Computed values

compound & space group & functional & volumetric mass density [g/cm^3] & energy above the convex hull of competing phases [meV atom⁻¹] & cohesive energy (E$_{coh}$) [eV/atom] \\
\hline
K$_4$AsI & I4$_1$/amd, No. 141 & r2SCAN & 2.23 & 13 & 2.12 \\